Simulation summary

With r²SCAN, we obtain for EuLuS2 (space group R-3m) a volume of 21.8 Å3/atom.